First-principles data

## isolated Ru adatom on Mo(110) with 25% Si in the top layer
transition-state theory on r2SCAN+rVV10 results
remark: not checked against measurements; the added element's arrangement is assumed
hopping rate per path in the easiest direction at 25 °C: 0.00013 s⁻¹
hopping rate per path in the easiest direction at 100 °C: 0.26 s⁻¹
hopping rate per path in the easiest direction at 250 °C: 1500 s⁻¹
hopping rate per path in the easiest direction at 400 °C: 180000 s⁻¹

## Cu adatom (single) on Cu(111), top layer Cu_3Mo in composition
transition-state theory on RPBE with PBEsol's prefactor results
remark: not checked against measurements; the added element's arrangement is assumed; only a scale, as the barrier is under 3 kT
hopping rate per path in the easiest direction at 250 °C: 1.3e+11 s⁻¹
hopping rate per path in the easiest direction at 400 °C: 2.6e+11 s⁻¹

## a single Mo adatom on two layers of pseudomorphic Ag on W(110)
transition-state theory on PBEsol with r2SCAN+rVV10's prefactor results
remark: not checked against measurements; the added element's arrangement is assumed
hopping rate per path in the easiest direction at 25 °C: 1e+07 s⁻¹
hopping rate per path in the easiest direction at 100 °C: 1.2e+08 s⁻¹
hopping rate per path in the easiest direction at 250 °C: 1.9e+09 s⁻¹
hopping rate per path in the easiest direction at 400 °C: 9.1e+09 s⁻¹

## Rh adatom (single) on Rh(111), top layer Rh_3Pd in composition
transition-state theory on r2SCAN+rVV10 with PBEsol's prefactor results
remark: not checked against measurements; functionals disagree on its spin; the slab's magnetism may be an artefact; the added element's arrangement is assumed
hopping rate per path in the easiest direction at 25 °C: 5600 s⁻¹
hopping rate per path in the easiest direction at 100 °C: 300000 s⁻¹
hopping rate per path in the easiest direction at 250 °C: 2.9e+07 s⁻¹
hopping rate per path in the easiest direction at 400 °C: 3.6e+08 s⁻¹

## lone copper atom on ruthenium (0001) carrying 25% of a monolayer of nitrogen
transition-state theory on r2SCAN+rVV10 with PBEsol's prefactor results
remark: not checked against measurements; the slab's magnetism may be an artefact; the added element's arrangement is assumed; only a scale, as the barrier is under 3 kT
hopping rate per path in the easiest direction at 400 °C: 1.5e+11 s⁻¹

## C adatom on bare GaN(101̄0)
transition-state theory on r2SCAN+rVV10 results
remark: this method missed its lab check on barriers; the adatom is metastable, as it's lower once it enters or rearranges the surface; the prefactor is assumed, and may be tenfold off
hopping rate per path in the easiest direction at 25 °C: 3.4e-34 s⁻¹
hopping rate per path in the easiest direction at 100 °C: 6.7e-25 s⁻¹
hopping rate per path in the easiest direction at 250 °C: 2.7e-14 s⁻¹
hopping rate per path in the easiest direction at 400 °C: 2.1e-08 s⁻¹

## a single Ir adatom on Ir(111) with Ga in a quarter of its top layer
transition-state theory on RPBE with r2SCAN+rVV10's prefactor results
remark: not checked against measurements; the added element's arrangement is assumed
hopping rate per path in the easiest direction at 25 °C: 7.6e+06 s⁻¹
hopping rate per path in the easiest direction at 100 °C: 1e+08 s⁻¹
hopping rate per path in the easiest direction at 250 °C: 2e+09 s⁻¹
hopping rate per path in the easiest direction at 400 °C: 1e+10 s⁻¹

## isolated Cu adatom on Ta(110) with 25% Ga in the top layer
transition-state theory on r2SCAN+rVV10 results
remark: not checked against measurements; a lower route may have been missed; the added element's arrangement is assumed
hopping rate per path in the easiest direction at 25 °C: 1300 s⁻¹
hopping rate per path in the easiest direction at 100 °C: 100000 s⁻¹
hopping rate per path in the easiest direction at 250 °C: 1.5e+07 s⁻¹
hopping rate per path in the easiest direction at 400 °C: 2.3e+08 s⁻¹

## single Pt atom adsorbed on the pristine β-Mo₂N(001) surface
transition-state theory on r2SCAN+rVV10 with rev-vdW-DF2's prefactor results
remark: this method missed its lab check on barriers; the slab's magnetism may be an artefact
hopping rate per path in the easiest direction at 25 °C: 1.9e-16 s⁻¹
hopping rate per path in the easiest direction at 100 °C: 8.9e-11 s⁻¹
hopping rate per path in the easiest direction at 250 °C: 0.00026 s⁻¹
hopping rate per path in the easiest direction at 400 °C: 1.0 s⁻¹

## W adatom on bare TiN(100)
transition-state theory on r2SCAN+rVV10 results
remark: this method missed its lab check on barriers; the program warned about an electronic state
hopping rate per path in the easiest direction at 25 °C: 140 s⁻¹
hopping rate per path in the easiest direction at 100 °C: 14000 s⁻¹
hopping rate per path in the easiest direction at 250 °C: 2.6e+06 s⁻¹
hopping rate per path in the easiest direction at 400 °C: 4.8e+07 s⁻¹

## Ru adatom on bare GaAs(110)
transition-state theory on HSE06//r2SCAN+rVV10 with r2SCAN+rVV10's prefactor results
remark: the same calculation in r2SCAN+rVV10 missed its lab check on barriers; it lies within the top layers, so is no ordinary adatom; functionals disagree on its spin
hopping rate per path in the easiest direction at 25 °C: 0.0040 s⁻¹
hopping rate per path in the easiest direction at 100 °C: 3.7 s⁻¹
hopping rate per path in the easiest direction at 250 °C: 9000 s⁻¹
hopping rate per path in the easiest direction at 400 °C: 680000 s⁻¹

## Co adatom (single) on Co(0001), top layer Co_3Si in composition
transition-state theory on RPBE results
remark: not checked against measurements; the added element's arrangement is assumed; only a scale, as the barrier is under 3 kT
hopping rate per path in the easiest direction at 250 °C: 1.8e+11 s⁻¹
hopping rate per path in the easiest direction at 400 °C: 3.4e+11 s⁻¹